DFT results

Formula, Space group, Case, Functional, Remark, Result
InGaPSb, "P3m1, no. 156", -, r²SCAN+D3(BJ), -, E_form -0.29 eV/atom
Ba3Lu2S6, "I4/mmm, no. 139", -, r²SCAN+D3(BJ)-ATM, -, V/N 29.0 Å^3/atom
MgMoIr2, "P4/mmm, no. 123", -, TM, -, calculated band-gap energy 0.00 eV
In5N2PAs2, "R3m, no. 160", "(0001) in-plane biaxial strain of +2.4%, no out-of-plane cell relaxation", PET-OMAD-S (machine-learned potential), without LO-TO splitting, highest optical phonon frequency at Γ 501 cm^-1
Zr4GaO2S, "P-6m2, no. 187", -, PBEsol, -, E_form -1.79 eV/atom
Sr2HgI4, "R-3m, no. 166", in the unit cell of Ca2HgI4, r²SCAN+rVV10, without LO-TO splitting, highest optical phonon frequency at Γ 182 cm^-1
V2AgPd5, "I4/mmm, no. 139", -, PBEsol, not the ground state, E_form -0.14 eV/atom
PdV2O6, "C2/m, no. 12", -, rMS-RPBEl, doubtful: it includes the strain energy of another functional's geometry, E_form -1.76 eV/atom